Calculated properties

At the MACE-MPA-0 (machine-learned potential) level, neutral V_{Ge} (next to 4 Ge) in Ge3Si11 (R3m, no. 160) (42-atom cell, Ge-rich) shows an E_f of 1.69 eV.